Computed values

Q: What does AM05 give for the (010) surface of In3P2Sb in Imm2 (12.9 Å film) (remark: doubtful: it includes the strain energy of another functional's geometry)?
A: The surface formation energy is 0.62 J/m2.

Task: estimate the PBE result for the (100) surface of LaSbTe in P4/nmm (4.4 Å slab).
Answer: surface formation energy 0.46 J/m2